Calculated properties

## GaN(0001), with NH2 on three in four of the top Ga atoms and NH3 on the rest, etch step *Ga + *NH2 + HCl(g) + H2O(g) → *Ga-Cl + H2O(g) + NH3(g) (HCl turning NH2 into NH3, with H2O as the proton's relay), 1.05 nm² cell
r2SCAN+rVV10 results
remark: the polar slab has an unscreened field; the saddle may be that of another motion
zero-point correction to the activation barrier (from an intermediate): -0.07 eV
zero-point correction to the transition-state energy (relative to the separated reactants): 0.21 eV

## product complex of the gas-phase protolysis Hf(N(CH3)2)3Cp + HI → Hf(N(CH3)2)2CpI + HN(CH3)2, singlet
ωB97X-D3(BJ) results
Hf-N distance (bond that the reaction breaks): 2.52 Å
Hf-N Mayer bond order (bond that the reaction breaks): 0.32
H-I distance (bond that the reaction breaks): 2.78 Å
H-I Mayer bond order (bond that the reaction breaks): 0.03
Hf-I distance (bond that the reaction forms): 2.86 Å
Hf-I Mayer bond order (bond that the reaction forms): 0.81

## TaN/Al0.86Sc0.14N/TaN stack in short circuit ((0001)-oriented wurtzite film, N-terminated (111) electrodes), 8 cation planes thick, ordered alloy with zigzag chains of the rarer cation, rock-salt TaN strained to fit the film, abrupt single-domain model
LDA on r2SCAN+rVV10 geometries results
remark: the same calculation in r2SCAN+rVV10 missed its lab check; an electrode reconstructed; includes any change in the interface's bonding
change in the electron barrier on polarization switching (pointing away from the electrode minus toward it): 0.08 eV

## N_O defect near the interface between amorphous SiO2 and the amorphous InGaZnO4 beneath it, 3.0 Å into the amorphous InGaZnO4 from interface 1, at a site bonded to 1 Ga + 1 In + 2 Zn
HSE06 results
remark: one site in one model; a metastable level; includes a wider rearrangement of the stack; not converged with the cell's size; its depth differs with its charge; this method missed its lab check; includes rebonding
vertical level above valence band of amorphous InGaZnO4 (charge +2 to +1): 3.36 eV
relaxation energy after the vertical transition (charge +2 to +1): 2.12 eV
mass-weighted displacement ΔQ between the charge states (+2/+1): 21.4 amu^½ Å

## one additional Ag atom in an amorphous SiOₓ network with x = 1.5, charge 0, mean over cells
r2SCAN+rVV10 on r2SCAN geometries results
remark: not checked against measurements; the glass is a bond-switching model; charge or spin leaves the guest in some cells
barrier to migrate 10 Å from its lowest site: 1.09 eV

## amorphous indium gallium zinc oxide with an atomic ratio of In:Ga:Zn = 3:1:1, In atom (bonded to 5 O at 2.05 to 2.24 Å), defect-free, quenched sample 8
LAK on r2SCAN geometries results
remark: such values missed their lab check, which had only other elements; a learned potential made the glass
quadrupole coupling C_Q of ¹¹⁵In: -243 MHz

## amorphous indium gallium zinc oxide with an atomic ratio of In:Ga:Zn = 2:1:2, O atom (bonded to 2 In, 1 Ga and 1 Zn at 1.93 to 2.20 Å), defect-free, quenched sample 7
LAK on r2SCAN geometries results
remark: such values missed their lab check; a learned potential made the glass
quadrupole coupling C_Q of ¹⁷O: -3.17 MHz

## amorphous indium gallium zinc oxide with an atomic ratio of In:Ga:Zn = 1:2:1, O atom (bonded to 1 In and 2 Ga; 2.84 Å from the defect) at an O vacancy (charge 0; the missing O was bonded to 2 Ga and 1 Zn; nearest metals Ga at 1.6 Å, Ga at 1.9 Å, Zn at 2.6 Å, Ga at 3.0 Å and Ga at 3.1 Å)
HSE06 on r2SCAN geometries results
remark: such values missed their lab check; a learned potential made the glass
quadrupole coupling C_Q of ¹⁷O: 6.03 MHz

## saddle point for the gas-phase SiF4 + (CH3)3CNH2 → SiF3NHC(CH3)3 + HF protonolysis reaction, singlet path
ωB97X-D3(BJ) results
magnitude of the imaginary frequency: 675 cm-1
total Hirshfeld charge on the first reactant's atoms: -0.27 e

## Ti5Si3 (space group P63/mcm), vacancy-mediated migration of germanium, starting from Ge on Ti's site and a vacancy of Ti, whose lowest pair has Ge moved to Si's site
PBEsol on r2SCAN geometries results
remark: not checked against measurements; the host rearranges differently round the pair and the lone vacancy
solute-vacancy binding energy (positive if they attract): 0.37 eV

## zinc blende ZnS (space group F-43m), point defect P(i)
r2SCAN with HSE06 band edges results
remark: a lower state may be missing; an unsure finite-size correction; a charge may not be stable; the host's gap may be too narrow
transition level above valence band (+3/+2): 0.42 eV
transition level below conduction band (+3/+2): 2.95 eV

## bilayer of GaSe-type GaInSe2 (Se-Ga-In-Se from the bottom) on SnSe2 in AbC AbbA stacking, sites lettered from the bottom, anions in capitals, strained to a common lattice
r2SCAN+rVV10 results
remark: not checked against measurements
valence band maximum relative to the vacuum above (at 0.25 of the way from Γ to K): -6.224 eV
share of the valence band maximum on layer 1 from the bottom: 15 %
share of the valence band maximum on layer 2 from the bottom: 85 %
conduction band minimum relative to the vacuum above (at M): -5.490 eV
share of the conduction band minimum on layer 1 from the bottom: 96 %
share of the conduction band minimum on layer 2 from the bottom: 4 %

## amorphous SiO2 surface carrying 4.1 × 10¹⁴ OH/cm², band of the umbrella of CH3 bonded to Si (2 modes per cell) at the reacting site after the step O-H* + SiMe3(NEt2) → O-SiMe2(NEt2)* + CH4, 1.5 nm² cell
rev-vdW-DF2 results
remark: such values missed their lab check in r2SCAN+rVV10; one small patch, and a learned potential made the glass; the product may have lower forms
harmonic wavenumber (intensity-weighted mean): 1248 cm-1

## rutile TiO2 with 3 Ti replaced by Ta and 1 by Li in a supercell of 16 formula units, lowest arrangement found, stress-free, space group Cm
r2SCAN+rVV10 results
remark: not checked against measurements; the rutile cell can't hold a distortion that may lower it
effective coordination number of Ti: 5.9
largest displacement of Ti from its ideal site: 0.08 Å
mean bond length of Li: 2.063 Å
shortest bond of Li: 2.042 Å
effective coordination number of Li: 6
largest displacement of Li from its ideal site: 0.02 Å

## amorphous indium gallium zinc oxide with an atomic ratio of In:Ga:Zn = 2:3:1, O atom (neighbours Ga at 1.84 Å (which has 4 O), Ga at 1.87 Å (4 O), In at 2.17 Å (5 O); 2.86 Å from the defect) at an O vacancy (charge +2; the missing O was bonded to 2 Ga and 1 Zn; nearest metals Zn at 2.2 Å, In at 2.5 Å, Ga at 2.7 Å, Ga at 3.0 Å and Zn at 3.2 Å), 1 eV broadening, energy scale calibrated to ZnO's measured peak
r2SCAN with a full core hole results
remark: not checked against measurements; a learned potential made the glass
peak cross-section of the O K-edge absorption (1st of 2 peaks): 1.32 Mb
peak cross-section of the O K-edge absorption (2nd of 2 peaks): 0.41 Mb

## interstitial Cl in a non-crystalline In-Ga-Zn mixed oxide (In:Ga:Zn = 4:2:3 by moles of metal), mean over sites
HSE06 (relaxed in HSE06) + transition-state theory with r2SCAN prefactors results
remark: a learned potential made the glass; not checked against measurements; a lower hop is often missed; one hop doesn't show how mobile it is
log10 of the lowest-barrier hop's rate per second (charge -1, Cl moves to another place, at 100 °C): -3.0
log10 of the lowest-barrier hop's rate per second (charge -1, Cl moves to another place, at 250 °C): 1.5
log10 of the lowest-barrier hop's rate per second (charge -1, Cl moves to another place, at 400 °C): 4.0

## 4H-SiC (space group P63mc), Ti on Si's site next to interstitial H, in its lowest form at each charge
DD-r2SCAN results
remark: not checked against measurements
lowest principal value of the elastic dipole (positive if it expands the crystal) (charge -1, Fermi level at the valence band top): 11.0 eV
middle principal value of the elastic dipole (positive if it expands the crystal) (charge -1, Fermi level at the valence band top): 11.0 eV
highest principal value of the elastic dipole (positive if it expands the crystal) (charge -1, Fermi level at the valence band top): 12.8 eV

## amorphous oxide of Ga and Zn in the atomic ratio 2:1, Zn atom (bonded to 4 O at 1.91 to 2.12 Å), defect-free, quenched sample 5
LAK on r2SCAN geometries results
remark: such values missed their lab check; a learned potential made the glass; the sign means little, as η is near 1
quadrupole coupling C_Q of ⁶⁷Zn: -15.8 MHz

## amorphous indium gallium zinc oxide with an atomic ratio of In:Ga:Zn = 10:1:1, In atom (bonded to 5 O; to 6 O without the defect; 3.40 Å from the defect) at interstitial H (charge -1; as H on metal; nearest metals In at 1.8 Å, In at 2.6 Å, In at 2.9 Å, In at 3.0 Å and In at 3.1 Å)
r2SCAN results
remark: not checked against measurements; a learned potential made the glass; the structure isn't a minimum in HSE06; usually not the lowest form at this charge; without the cell's charged background, about 0.2 eV higher per unit of positive charge; with the core hole its sign may differ
initial-state In 1s binding-energy shift (relative to its element's mean in the defect-free film): 0.33 eV
initial-state In 1s binding-energy shift (relative to the same atom without the defect): -0.07 eV

## gas-phase dissociation Nb(tBu)Cl4 → Nb(tBu)Cl3 + Cl
r2SCAN-D4//ωB97X-D3(BJ) results
remark: not checked against measurements
bond dissociation energy at 0 K: 3.12 eV

## Mo2C (space group Pbcn), chlorine hopping between interstitial positions
PBEsol on rescaled r2SCAN geometries results
remark: not checked against measurements; the lowest interstitial has a host atom off its site, which may take a high barrier to reach; in the undisturbed crystal it would dissolve less, bind to vacancies more strongly and perhaps move faster; the small cell strains the saddle, raising its energy; reaching this path from the most stable site may cost more
migration barrier for diffusion in three dimensions (without zero-point energy): 2.58 eV
migration barrier for diffusion in three dimensions (with zero-point energy from r2SCAN): 2.58 eV

## H2* dissociation to 2 H* on RuAl(100) (Al-terminated, 5.6 Cl/nm² precoverage), 1.07 nm² cell
rev-vdW-DF2 results
remark: not checked against measurements; the search may have missed a lower arrangement of the layer
reaction energy (each species adsorbed separately): -0.49 eV

## bare InP(110), N atom (in NH2; bonded to 2 H, and to In of the surface) of the adsorbed product of the step NH3 → NH2* + H* (NH3 dissociates at a bond to H), coverage 0.68 per nm²
PBEsol ΔSCF on r2SCAN+rVV10 geometries results
remark: its lab check passed, but had no case like this; the product may have lower forms
core-level N 1s binding energy (from the vacuum level of the adsorbate-free surface, calibrated to one measured line): 401.63 eV

## cubic Sc2O3 (space group Ia-3), point defect Li(Sc), on the 8a site with 6 O neighbours at a mean 2.12 Å, with the pure elements as reservoirs
r2SCAN with HSE06 band edges results
remark: not checked against measurements
formation energy with Fermi level in mid gap: 5.68 eV
most stable charge with Fermi level in mid gap: -2 e

## the reaction SiH3CH3* → CH3* + SiH3* on Si-terminated tetragonal MoSi2(112) precovered with 1.8 C6H6 per nm², 1.65 nm² cell
rev-vdW-DF2 results
remark: this method missed its lab check on clean surfaces' barriers; an adsorbed state may be short-lived
reverse activation barrier from the separately adsorbed products: 2.16 eV

## adsorbate-free Cu(111), C atom (bonded to 3 H and N; one of 8 alike) of intact adsorbed Zr(NMe2)4, coverage 0.67 per nm²
r2SCAN ΔSCF on r2SCAN+rVV10 geometries results
remark: its lab check passed, but had no case like this
core-level C 1s binding energy (from the Fermi level, calibrated to one measured line): 285.56 eV

## Ni cluster with 5 atoms on Pt(111), unreacted with the surface
RPBE results
remark: the same calculation in r2SCAN+rVV10 missed its lab check
energy of the heaped or upright form less the flat-lying form: 0.70 eV

## the reaction CH3CH2CH2CH2* → CH3CH2CHCH2* + H* on Rh(100)
r2SCAN+rVV10//rev-vdW-DF2 results
remark: the same calculation in rev-vdW-DF2 missed its lab check
activation barrier from the adsorbed reactant: 0.10 eV

## Ag (space group Fm-3m), vacancy-mediated migration of tungsten, on Ag's site, paired with a vacancy of Ag
r2SCAN results
Bader charge of W (in the lowest state): 0.60 e
magnetic moment of W (in the lowest state): 2.28 μB
relaxation volume (in the lowest state): -5.5 Å³
shortest W-Ag distance (in the lowest state): 2.88 Å

## W-site Bi in amorphous WSi2, mean over sites
RPBE on r2SCAN geometries results
remark: not checked against measurements; a learned potential made the glass; some hops don't start from their lowest state; other atoms move most in some hops; some hops end in hardly any well; sites were chosen for an easy hop of the host's atom
barrier to hop into a neighbouring W vacancy: 0.67 eV

## AlN, Ti(Al)–Si(Al), charge +1, spin 1/2, about C1 symmetry, nucleus: Si with 4 N at 1.75 to 1.78 Å, part of the defect, 3.19 Å from the atom with the most spin
HSE06 results
remark: the isotropic part lacks core polarization
isotropic ²⁹Si hyperfine coupling a: -20.0 MHz
axial ²⁹Si hyperfine coupling b (A∥ = a + 2b): -1.22 MHz

## wurtzite AlN with 8.33% Li and 8.33% P on the cation sublattice, stress-free, one quasi-random Al40Li4P4N48 cell, uniform polarization reversal through the layered hexagonal structure
r2SCAN results
remark: the same calculation in r2SCAN+rVV10 missed its lab check; real films switch at far lower fields
intrinsic coercive field from the path's steepest slope (forward): 24.8 MV/cm
intrinsic coercive field from the path's steepest slope (backward): 24.1 MV/cm